Simulation summary

crystal	symmetry	system	functional	result
monoclinic Sc₂GeO₅	C2/c, #15	neutral vacant Sc site (site 3 of 3), 48-atom cell	PBEsol	largest on-site spin moment 0.492 μB
orthorhombic CdKRbSi	Amm2, #38	-	PBEsol	cell volume per atom 34 Å3/atom
HgP2	Cm	-	r2SCAN+D3(BJ)	unit-cell edge length a 5.644 Å; unit-cell edge length b 3.260 Å; c 7.618 Å
trigonal Cu₂Ni₃Ru	P3m1, #156	-	PBEsol	density of states within about 0.2 eV of the Fermi energy 1.232 states/eV per atom; spin polarisation of the electronic states near the Fermi level -37.15 %; G_VRH 90.30 GPa; Young's modulus (Voigt–Reuss–Hill average) 238.2 GPa; stiffness matrix element C11 374.2 GPa; stiffness matrix element C12 171.2 GPa